Calculated properties

orthorhombic MnCoB$_3$ (Cmcm) by r2SCAN meta-GGA → magnetic moment per atom 0.0 μB per atom
rhombohedral Ca$_4$PdO$_6$ (R$\bar{3}$c) by r2SCAN meta-GGA → calculated E$_{gap}$ 2.2 eV
monoclinic Hf$_2$O(AsO$_4$)$_2$ (C2/m) by r2SCAN meta-GGA → mean atomic volume 14 Å³/atom
Al5As3Se3 (Pmm2) by HSE06, on the structure from r²SCAN+rVV10 → ion-clamped dielectric constant from the HSE06 hybrid functional 6.60
tetragonal Nb$_2$CrB$_2$ (P4/mbm) by r2SCAN meta-GGA → width of the hyperbolic energy window 0.00 eV, CIE 1976 a,b chroma 3, lightness in CIE L*a*b* colour space 79, a* 0.00, CIELAB b* 3, minimum principal-axis plasma energy ħω_p,min 2.79 eV
tetragonal Sc$_3$Bi$_2$Te (I4/mmm) by the Boltzmann equation for a metal (on r²SCAN's electron-phonon coupling, with PBEsol's spin-orbit correction) → electronic mean free path ℓ at T = 300 K from r²SCAN, with any spin–orbit coupling correction included 8.0 nm, intrinsic (phonon-limited) resistivity ρ$_e$-ph at T = 300 K (r²SCAN plus SOC correction, if any) 31.30 uOhm cm, ρ(300 K) for 8 nm × 8 nm wire (r2SCAN, SOC-corrected where applicable) 44.1 uOhm cm, electron Drude lifetime τ$_D$ at T = 300 K from r2SCAN, with spin–orbit correction if any 13.4 fs, maximum-to-minimum directional resistivity ratio from r2SCAN with any spin-orbit coupling correction 1.17, electrical resistivity due to phonon scattering at 300 K in the direction of highest conductivity (r²SCAN plus any spin-orbit coupling correction) 28.25 uOhm cm
tetragonal Ga$_{11}$S$_{16}$ (P$\bar{4}$m2), (211) slab by r2SCAN meta-GGA → γ$_{surf}$ 0.3 J/m^2
orthorhombic digold trioxide (Fdd2) by r2SCAN meta-GGA → modulus of rigidity (G) 45 GPa, tensile modulus 119 GPa